Computed values

With AM05, we obtain for HfNbO₄ in I-4m2 (at 12 GPa) a DOS within ~0.2 eV of E_F of 0.657 states/eV per atom. Calculations on Al4BSb5 in Imm2 with PET-OMAD-S (machine-learned potential) yield a G_VRH of 29.55 GPa, a Young's modulus E in the Hill approximation of 75.37 GPa, a VRH Poisson's ratio of 0.275, a Vickers hardness H_V from an empirical formula of 4.462 GPa, a speed of sound (longitudinal, polycrystalline) of 4.575 km/s and a polycrystalline transverse sound velocity of 2.548 km/s. Calculations on GaI in C2/m with rVV10 yield an average distance from the I site to its 2 nearest neighbors of 2.825 Å. With r²SCAN, we obtain for Hg2SiS4 in I-42m an average electron effective mass of 0.21 m_0. With HSE, we obtain for Nb₅Fe in P4/mmm a formation energy per atom of 0.05 eV/atom. With GGA-PBEsol, we obtain for MoIr₂Ga in P4/mmm a formation energy per atom of -0.39 eV/atom. Calculations on La₂Cu in R-3m with DFT-LDA yield a DOS within ~0.2 eV of E_F of 1.431 states/eV per atom and an avg. Fermi velocity v_F of 2.970 10⁵ m/s. Calculations on ordered W₀.₂₅Mo₀.₇₅S₂ in P-6m2 (+2.25% shear strain between [1-100] and [0001]) with r2SCAN+D3(BJ) (remark: without LO-TO splitting) yield a top zone-centre optical mode of 476 cm⁻¹. With r²SCAN, we obtain for CsOsF₆ in R-3m (on the lattice of FrOsF6) a net magnetic moment μ of 0.38 μB/atom. Calculations on AgZn₂GaS₄ in I-42m with DFT-LDA yield a hole effective mass m_h* harmonically averaged over directions of 0.530 m_0, a G_VRH of 30.58 GPa, a Young's modulus E in the Hill approximation of 81.75 GPa, a second-order elastic constant C11 of 109.3 GPa, a second-order elastic constant C12 of 71.69 GPa and a second-order elastic constant C13 of 70.67 GPa. Calculations on Cd3ZnSe2Te2 in Amm2 with r²SCAN yield a formation energy per atom of -0.64 eV/atom. Calculations on Ca₂PdAl₃ in R-3m with MACE-MPA-0 (machine-learned potential) yield a second-order elastic constant C44 of 40.60 GPa, a VRH Poisson's ratio of 0.245, a speed of sound (longitudinal, polycrystalline) of 5.743 km/s, a polycrystalline transverse sound velocity of 3.337 km/s and a θ_D from elastic constants of 403.5 K.